At the SevenNet-l3i5+D3(BJ) (machine-learned potential) level, ordered LuTa₀.₅Nb₀.₅O₄ in C2 (superlattice with a 1 + 1 repeat) shows a formation enthalpy of -3.25 eV atom⁻¹.
According to HSE, Nb3Co in Pm-3n has a formation enthalpy of 0.13 eV atom⁻¹.
According to PET-OMAD-S (machine-learned potential), Ta₂Pd₅Ir₅ in P2/m (superlattice with a 1 + 1 repeat) has a formation enthalpy of -0.29 eV atom⁻¹.
At the r²SCAN level, ordered Ti₂Al₀.₅Ga₀.₅O in P6̄m2 (superlattice with a 1 + 1 repeat) shows a formation enthalpy of -1.61 eV atom⁻¹.
At the GGA-PBEsol level, Cu₅Au₅Sn₂ in P2 (superlattice with a 1 + 1 repeat) shows a formation enthalpy of -0.04 eV atom⁻¹.
At the rSCAN level, HfTiGe in P4/nmm (remark: doubtful: it includes the strain energy of another functional's geometry) shows a formation enthalpy of -0.74 eV atom⁻¹.
At the GGA-PBEsol level, BaCaAg4Ge4 in P4/mmm (1 + 1 superlattice) shows a formation enthalpy of -0.35 eV atom⁻¹.
At the r²SCAN level, rutile WO₂ in P4₂/mnm shows a formation enthalpy of -2.01 eV atom⁻¹. Experiment gives WO2 (P21/c) a formation enthalpy of -587 kJ/mol.